| Formula | Space group | Functional | CIELAB lightness | CIELAB a* | b* | C* |
|---|---|---|---|---|---|---|
| Hf2Pd3Au3 | R32 | DFT (r2SCAN) | 78 | 0.00 | 4 | 4 |
| La3RhIn3Pb2 | P-62m | DFT (r2SCAN) | 75 | 2 | -3 | 4 |
| Bi2Ta3S6 | P63/mcm | DFT (r2SCAN) | 64 | 5 | -2 | 5 |
| Yb3Ag2 | P4/mbm, tetragonal | DFT (r2SCAN) | 86 | -1 | 2 | 2 |
| IrZn3 | I4/mmm, tetragonal | DFT (r2SCAN) | 76 | 0.00 | 5 | 5 |
| CrPt8 | I4/mmm, tetragonal | DFT (r2SCAN) | 87 | 0.00 | 4 | 4 |
| PdIn2 | Fm-3m, cubic | DFT (r2SCAN) | 81 | 14 | -7 | 16 |
| Y6RuZn5 | Cmmm, orthorhombic | DFT (r2SCAN) | 75 | -1 | 1 | 2 |
| SmIr2B2 | Fddd, orthorhombic | DFT (r2SCAN) | 68 | 0.00 | -4 | 4 |
| K3Po2S | P-62m, hexagonal | r2SCAN+rVV10 | 68 | -4 | 10 | 10 |
| Ni2PdSb | Pmmn, orthorhombic | DFT (r2SCAN) | 76 | 0.00 | 5 | 5 |
| Mg3Al4 | R-3m | DFT (r2SCAN) | 94 | 0.00 | -1 | 1 |
| Pt12AuSb3 | P4/mmm, tetragonal | DFT (r2SCAN) | 82 | -1 | -1 | 2 |
| Heusler Pd2HfIn | - | DFT (r2SCAN) | 65 | 13 | -2 | 14 |
| La2Mg2Ru | I4/mmm, tetragonal | DFT (r2SCAN) | 82 | -1 | 3 | 3 |
| Y4NiSeS2 | P2/m, monoclinic | DFT (r2SCAN) | 63 | 4 | 3 | 5 |
| Ca5Au2Ge2 | Cmce, orthorhombic | DFT (r2SCAN) | 69 | -2 | -11 | 11 |
| BaSrMg2Ge2 | P4mm, tetragonal | DFT (r2SCAN) | 77 | -3 | 1 | 3 |
| MgRhCuAg | F-43m | DFT (r2SCAN) | 78 | 6 | 4 | 7 |
| Mg2Ti | P-3m1, trigonal | DFT (r2SCAN) | 90 | 1 | 2 | 2 |
| Ti4MoIr5 | P4/mmm, tetragonal | DFT (r2SCAN) | 81 | 0.00 | -1 | 1 |
| Nb2MoCr | P4/mmm, tetragonal | DFT (r2SCAN) | 81 | -1 | 0.00 | 1 |
| Sr4RhGa3 | Pmm2, orthorhombic | DFT (r2SCAN) | 75 | -1 | 5 | 5 |
| La2Ni4AlSi3 | P-4m2, tetragonal | DFT (r2SCAN) | 74 | 0.00 | 4 | 4 |